DFT-r2SCAN run on tetragonal LaSnO (space group P4/nmm, No. 129) finished: daylight through a 10 nm film = 36 %
DFT-r2SCAN run on rhombohedral Ag3TeSe (space group R32, No. 155) finished: daylight through a 10 nm film = 57 %
DFT-r2SCAN run on hexagonal SrAgGe (space group P-6m2, No. 187) finished: daylight through a 10 nm film = 43 %
DFT-r2SCAN run on CaAu2Ge2 (space group I4/mmm) finished: daylight through a 10 nm film = 41 %
r2SCAN+U+rVV10 run on orthorhombic NiI2F2 (space group Cmmm, No. 65) finished: daylight through a 10 nm film = 62 %
DFT-r2SCAN run on orthorhombic CaAs2 (space group Cmcm, No. 63) finished: daylight through a 10 nm film = 44 %
DFT-r2SCAN run on rhombohedral LuScO2 (space group R-3m, No. 166) finished: daylight through a 10 nm film = 56 %
r2SCAN+rVV10 run on tetragonal CaSbSe2F (space group P4/nmm, No. 129) finished: daylight through a 10 nm film = 46 %
r2SCAN+U run on rhombohedral MnTeO2 (space group R-3m, No. 166) finished: daylight through a 10 nm film = 48 %
r2SCAN+rVV10 run on Sr2PtBiN (space group P4/mmm) finished: daylight through a 10 nm film = 38 %
DFT-r2SCAN run on CaPdPt2Si2 (space group P-3m1) finished: daylight through a 10 nm film = 33 %
r2SCAN+rVV10 run on Bi (space group Cmcm) finished: daylight through a 10 nm film = 22 %